First-principles data

Cu2MgLa2 (space group P4/mbm), (1 1 0) surface, outermost layer La, subsurface 2 Mg by DFT (r2SCAN) => E_vac − EF 3.02 eV
SnCu4P10 (space group R3m), copper diffusion via vacancies, ion charge: 1, path: the easiest by r²SCAN on a learned potential's paths => Em 1.16 eV
PuRb2Cl5 (space group Pnma), (0 1 0) surface, outermost layer Rb, subsurface Cl by r²SCAN+rVV10 => ESS − EV (filled surface states) 0.36 eV, tensile surface stress τ averaged over in-plane directions 0.2 N/m
CoFe5 (space group P-3m1), (11-20) surface, outermost layer CoFe5, subsurface CoFe5 by DFT (r2SCAN) => E_surf 2.58 J/m2
C6H8ClCuN2 (space group C2/c), (2 0 -1) surface, outermost layer a half-occupied layer of H, subsurface NH, C, C, C, H, CuC, 2 H, HCl, CH, C, N, N, C, CH, HCl, 2 H, CuC, H, C, C, C, NH, 4 H and NH by r²SCAN+rVV10 => E_surf 0.24 J/m2
WTi (space group P2_1/m), (1 0 0) surface, outermost layer Ti, subsurface W, Ti and W by DFT (r2SCAN) => Δz of surface Ti (positive away from the slab center) -0.09 Å
NiMg3O4 (space group Pm-3m), (3 1 0) surface, outermost layer Mg2O2, subsurface MgNiO2, from the bulk band edges by hybrid DFT (HSE06) => ionization potential (IP) 5.81 eV
Nb3Sc11O24 (space group P1), W(Nb), site 1a at 0.61 0.08 0.78 by r²SCAN with HSE06 band edges (remark: further charges may be stable) => unpaired electron count at charge +1 0.00, unpaired electron count at charge 0 1
ZnTe0.489S0.511 (space group F-43m), randomly mixed alloy by r²SCAN+rVV10 => atomic volume 23.3 A^3/atom
barium aluminum niobate (Ba2AlNbO6) (space group Fm-3m), N(O) by r²SCAN with HSE06 band edges => full width at half maximum of the emission band at 300 K for electron capture at charge 0 0.67 eV
TmRbO2 (space group R-3m), Mg(Tm) by hybrid DFT (HSE06) (remark: further charges may be stable; 4f levels left out) => E(+1/-1) - E_VBM 0.81 eV, E_CBM - E(+1/-1) 4.35 eV
Hf2N2Se (space group P6_3/mmc), N(Se) by hybrid DFT (HSE06) => E(0/-1) - E_VBM 0.01 eV, E_CBM - E(0/-1) 1.46 eV
WS2 (space group P-6m2), N on S's site, site 2h at 1/3 2/3 0.08 by r²SCAN+rVV10 with HSE06 band edges (remark: further charges may be stable) => E(0/-1) - E_VBM 0.28 eV, E_CBM - E(0/-1) 1.40 eV
ZnS, Be migration by the interstitial mechanism, zinc-blende, charge +2 by hybrid DFT (HSE06) (remark: this method missed its lab check) => 3D migration barrier 1.39 eV
double perovskite YbSr2SbO6, (1 0 -1) surface, outermost layer O, subsurface O and O by DFT (r2SCAN) => E_surf 1.39 J/m2
hexagonal lanthanum sesquioxide (space group P-3m1), (N(O)–V(La)) defect complex by DFT (r2SCAN) (remark: N_O–v_La(+4) may not be converged) => E(+4/+2) - E_VBM 0.83 eV